| formula | symmetry | case | theory | remark | result |
|---|---|---|---|---|---|
| the reaction CH3CH(CH3)NH* → CH3CH(CH3)N* + H* on Al/Cu-terminated η2-CuAl(001) (axes b < c < a) | - | - | harmonic transition-state theory on r2SCAN+rVV10//rev-vdW-DF2 | the same calculation in rev-vdW-DF2 missed its lab check on barriers | log10 of the forward rate constant in s⁻¹ (200 °C) -1.5; log10 of the forward rate constant in s⁻¹ (300 °C) 1.1; log10 of the forward rate constant in s⁻¹ (400 °C) 2.9; log10 of the backward rate constant in s⁻¹ (300 °C, per site at unit coverages) 5.7 |
| cubic boron arsenide | - | Au at an interstitial site | r2SCAN with HSE06 band edges | a lower state may be missing | highest stable charge 1 e; lowest stable charge -1 e |
| otherwise uncovered (110) surface of AlAs | - | reaction Al(CH3)2* → AlCH3* + CH3* (decomposition of an adsorbed fragment; the group's CH3 moves to a surface Al atom that is bonded to its site, and its Al atom bonds to a surface As atom that is two bonds from its site) at two bonded surface atoms (Al-CH3 and As-Al(CH3)2), 1.36 nm² cell | r2SCAN+rVV10 | this method missed its lab check on barriers; the surface rearranged as it relaxed | activation barrier (from the start of the path) 0.38 eV; reverse barrier 0.36 eV |
| gas-phase oxidative addition RhCp + HBr → RhHCpBr | - | - | ωB97M-V//ωB97X-D3(BJ) | this method missed its lab check on transition metals' reaction enthalpies | reaction enthalpy at 298 K -192.0 kJ/mol; Gibbs energy of reaction at 100 °C and 1 bar -140.0 kJ/mol; Gibbs energy of reaction at 200 °C and 1 bar -125.5 kJ/mol; Gibbs energy of reaction at 300 °C and 1 bar -110.9 kJ/mol; Gibbs energy of reaction at 400 °C and 1 bar -96.3 kJ/mol |
| interstitial H near the SiO2/4H-SiC interfaces on both polar faces (model 3) | - | 3.1 Å into the amorphous SiO2 from interface 1, the Si face, (0001), of 4H-SiC against SiO2, bonded to 1 O at charge +1, bonded to 1 Si at charge -1, Fermi level at the VBM of 4H-SiC, against H2 molecules | HISS | one site in one model; not checked against measurements | formation energy (charge -1) 3.86 eV |
| F dopant at the O site of amorphous Ga-Zn-O with cation ratio Ga:Zn = 2:1 | - | mean over sites | DD-PBE0 | a learned potential made the glass; not checked against measurements | transition level below conduction band (+1/-1) 0.25 eV |
| interstitial H near the HfO2/InP(001) interface, the InP being In-terminated | - | 0.5 Å into the amorphous HfO2 from interface 2, the lower cation-terminated (001) face of InP against HfO2, bonded to 1 H at charge +1, bonded to 1 Hf + 1 In at charge -1 | HSE06 | one site in one model; one charge is only metastable; the defect moves or rebonds away from this site; a charge may be bound only by the small cell; this method missed its lab check | transition level above valence band of InP (+1/0) 1.87 eV; transition level below conduction band of InP (+1/0) -0.55 eV; transition level above valence band of amorphous HfO2 (+1/0) 3.42 eV; transition level below conduction band of amorphous HfO2 (+1/0) 2.14 eV; transition level above valence band of InP (0/-1) 1.67 eV; transition level below conduction band of InP (0/-1) -0.35 eV |
| Mg-doped antipolar orthorhombic Pbca Hf0.75Zr0.25O2 with 6.25% Mg on the cation sites and 3.12% charge-compensating O vacancies on the O sites | - | stress-free, one quasi-random Hf23Zr7Mg2O62 cell | PBEsol | not checked against measurements | shortest edge of the pseudocubic cell 5.002 Å; middle edge of the pseudocubic cell 5.077 Å; longest edge of the pseudocubic cell 5.187 Å |
| aminated monoclinic HfO2(001), with 3.8 bridging NH2 and 3.8 bridging OH per nm² | - | C atom (bonded to H and 2 C; one of 5 alike) of intact adsorbed aniline, coverage 0.95 per nm² | PBEsol ΔSCF on r2SCAN+rVV10 geometries | not checked against measurements; the surface is metastable, as it has a lower form | core-level C 1s binding-energy shift (relative to C bonded to H and 2 C in gaseous aniline, a mean over 5 such atoms) -0.53 eV |
| SiO2 on the polar faces of Al0.25Ga0.75N | - | Ga dangling bond (backed by three N) (charge -1; 0.2 Å into the Al0.25Ga0.75N from the interface at the metal face (0001) of Al0.25Ga0.75N; nearest its centre are Ga at 0.0 Å, N at 2.2 Å and N at 2.2 Å) in a stack | PBEsol on HSE06 geometries | atoms' shifts narrowly missed their lab check; one small model of the interface | initial-state Ga 2p binding-energy shift caused by the defect (one atom 3.5 Å from the defect's centre) -0.54 eV; initial-state Ga 2p binding-energy shift caused by the defect (one atom 3.6 Å from the defect's centre) -0.49 eV |
| oxidation of the Ge-Sn bond in the GeSn cluster model GeH2(OH)-SnH3 by aqueous peracetic acid | - | 3 further explicit waters, etchant at 1 mol/L, one-step oxidation | ωB97M-V/SMD//B3LYP-D4 | this method missed its lab check; the change with temperature is unreliable | log10 of the Eyring rate per bond in s⁻¹ (80 °C, 1 mol/L of etchant) -5.2 |
| nickel monosilicide (NiSi) | Pnma | chlorine atoms randomly occupying silicon lattice sites, 3.1 per 100 lattice sites, or 6% of the Si sites | r2SCAN on PBEsol geometries | - | rough share of the projected density of states at the Fermi level (on Ni) 80 %; rough share of the projected density of states at the Fermi level (on Si) 17 %; rough share of the projected density of states at the Fermi level (on Cl) 3 % |
| amorphous InGaZnO4 with an amorphous SiO2 overlayer | - | In atom (bonded to 5 O at 2.00 to 2.47 Å and 1 S at 2.60 Å; bonded to the added S; 0.3 Å into the amorphous SiO2 from the interface) at an O vacancy with added S (charge 0; 0.7 Å into the amorphous InGaZnO4 from the interface) in a stack | HSE06 | one small model of the interface | intrinsic-atomic-orbital (IAO) charge of In (ground state) 1.21 e |
| isolated Ga adatom on the bare InP(110) surface | - | - | HSE06//r2SCAN+rVV10 | the same calculation in r2SCAN+rVV10 missed its lab check on barriers | hopping diffusion barrier in the easiest direction 0.122 eV; hopping diffusion barrier in the second easiest direction 0.324 eV |
| hydroxylated rutile-SnO2(110) carrying 4.7 terminal OH nm⁻² and 4.7 bridging OH nm⁻² | - | reaction O-InCl2* + H2O → O-InCl(OH)* + HCl (co-reactant's ligand exchange; following O-H* + InCl3 → O-InCl2* + HCl; the grafted In is bonded to one O and one OH of the surface), 1.29 nm² cell | RPBE//r2SCAN+rVV10 | not checked against measurements; other bonds change too; sensitive to the slab's thickness | reaction energy (from the separated reactants to the separated products) 0.59 eV; desorption energy of the gaseous product -0.02 eV |
| Os2Al3 | I4/mmm | freestanding 1.42-nm-thick (001)-oriented thin film, 10 atomic layers, both faces Al-terminated and cut 1.26 Å above the next Os layer, 300 K, current along [010] | RPBE on rescaled r2SCAN geometries | not checked against measurements | ballistic conductance per width 9.37 G₀/nm; ballistic conductance per cross-sectional area 0.507 ×10¹⁵ S/m²; ratio to the bulk's ballistic conductance per area 0.944; ratio to the bulk's conductivity (at the same constant relaxation time) 1.10 |
| transfer of one chlorine atom from Al(CH3)2Cl* to the surface, leaving Al(CH3)2*, on RhAl(110) (Al/Rh-terminated, 3.0 preadsorbed CH2CHCH2/nm²) | - | 1.01 nm² cell | rev-vdW-DF2 | this method missed its lab check on clean surfaces' barriers | activation barrier from the adsorbed reactant 0.67 eV; energy of the transition state relative to the gas-phase reactant -0.80 eV; energy of the transition state less that on the clean surface, both relative to the gas 0.73 eV |
| 4H-silicon carbide | - | substitutional Co on the Si site, 4H polytype, charge +1, on the Si site with 4 C at 1.89 to 1.90 Å, atom: C with 1 Co at 1.88 Å and 3 Si at 1.91 Å, 1.9 Å from the defect | PBEsol ΔSCF on r2SCAN geometries | such values missed their lab check | core-level C 1s binding-energy shift (relative to the same site in the perfect crystal) 0.76 eV; core-level C 1s binding-energy shift (relative to the mean over C's sites in the perfect crystal) 0.78 eV |
| silicon (Si) | - | substitutional Ga paired with Mn at an interstitial site, charge 0, spin 2, about Cs symmetry, nucleus: Si with 4 Si at 2.33 to 2.36 Å, 4.82 Å from the atom with the most spin, mean of 2 alike | PBEsol on HSE06 geometries | - | net spin on the atom (in its Voronoi cell) 0.027 electrons |
| reactant complex of the gas-phase abstraction Co(acac)2 + CH3 → Co(CH3C(O)CHC(CH2)O)(acac) + CH4 | - | quintet; acac: acetylacetonate | r2SCAN-D4//ωB97X-D3(BJ) | not checked against measurements | enthalpy at 298 K relative to the separated reactants -5.8 kJ/mol |
| bixbyite yttrium oxide | - | substitutional Ni on the Y site, on the Y site with 6 O neighbours at a mean 2.28 Å, net spin 2 μB at charge -1 and 1 μB at charge -2, in a metastable form at charge -2 | HISS | a lower electronic state was found; a real capture probably passes through an excited state; one vibration describes it poorly; the host also self-traps holes; such barriers missed their lab check, and real ones can be far lower | Marcus capture barrier (hole capture at charge -2) 1.64 eV |
| MoP | P-6m2 | N migration by the interstitial mechanism | RPBE on rescaled r2SCAN geometries | not checked against measurements | migration barrier for diffusion in three dimensions (without zero-point energy) 2.27 eV; migration barrier for diffusion in three dimensions (with zero-point energy from r2SCAN) 2.22 eV |
| cleavage of the CF3CF2CH2–OH bond in gas-phase C2F5CH2OH | - | parent molecule: 2,2,3,3,3-pentafluoro-1-propanol | CCSD(T)//ωB97X-D3(BJ) | not checked against measurements | bond dissociation energy at 0 K 3.98 eV |
| (10-10)-cut slab of B4 (wurtzite, P63mc) GaN with 6 cationic layers and vacuum on both sides | - | 2×1 cell, bare, doped with 1 Al for Ga per 33 Å² cell, dopants in the middle layers | r2SCAN+rVV10 | not checked against measurements | mean change on doping in the bond vectors of cation layer 1 (counted from the surface, mean of both faces) 0.00 Å; mean change on doping in the bond vectors of cation layer 2 (counted from the surface, mean of both faces) 0.01 Å; mean change on doping in the bond vectors of cation layer 3 (counted from the surface, mean of both faces) 0.03 Å |